First-principles data

Within r2SCAN meta-GGA, the point defect V$_{C}^{0}$ in hexagonal NbMo$_3$C$_2$N$_2$ (No. 187) (calculated in a cell of 32 atoms) is found to have an average outward displacement of the defect's nearest neighbors of 0.065 angstrom and a largest displacement magnitude among host-lattice atoms of 0.103 angstrom.
Within r2SCAN meta-GGA, the point defect V$_{Pd}^{0}$ (3-fold site) in triclinic Pd$_5$S$_2$ (No. 2) (calculated in a cell of 28 atoms) is found to have an average outward displacement of the defect's nearest neighbors of 0.006 angstrom and a largest displacement magnitude among host-lattice atoms of 0.126 angstrom.
The point defect Zr$_{Mo}^{0}$ in triclinic Zr$_3$MoC$_2$N$_2$ (No. 1) (calculated in a cell of 32 atoms) was studied in r2SCAN meta-GGA, where its average outward displacement of the defect's nearest neighbors equals 0.019 angstrom and its largest displacement magnitude among host-lattice atoms equals 0.137 angstrom.
The point defect V$_{Ti}^{0}$ (site 1 of 3) in monoclinic Zr$_5$Ti$_3$N$_8$ (No. 10) (calculated in a cell of 32 atoms) was studied in r2SCAN meta-GGA, where its average outward displacement of the defect's nearest neighbors equals 0.131 angstrom and its largest displacement magnitude among host-lattice atoms equals 0.134 angstrom.
The point defect V$_{Al}^{0}$ (next to 4 P) in orthorhombic Al$_4$P$_3$As (No. 25) (calculated in a cell of 32 atoms) was studied in HSE06 hybrid DFT, where its average outward displacement of the defect's nearest neighbors equals 0.043 angstrom and its largest displacement magnitude among host-lattice atoms equals 0.084 angstrom.
Within r²SCAN+D3(BJ), the point defect V$_{Zr}^{0}$ in trigonal Zr$_2$TiS$_6$ (No. 164) (calculated in a cell of 36 atoms) is found to have an average outward displacement of the defect's nearest neighbors of -0.030 angstrom and a largest displacement magnitude among host-lattice atoms of 0.089 angstrom.
Within r2SCAN meta-GGA, a neutral Ag-on-Rb antisite in Rb2ScAgF6 (Fm-3m) (30-atom cell) (remark: doubtful: the cell's symmetry or starting geometry may have kept it from a lower structure) is found to have an average outward displacement of the defect's nearest neighbors of -0.053 angstrom and a largest displacement magnitude among host-lattice atoms of 0.088 angstrom.
The point defect V$_{Y}^{0}$ (next to 2 Bi, 1 Si and 3 Te) in rhombohedral Y$_8$SiBi$_3$Te$_4$ (No. 166) (calculated in a cell of 32 atoms) was studied in r2SCAN meta-GGA, where its average outward displacement of the defect's nearest neighbors equals -0.030 angstrom and its largest displacement magnitude among host-lattice atoms equals 0.157 angstrom.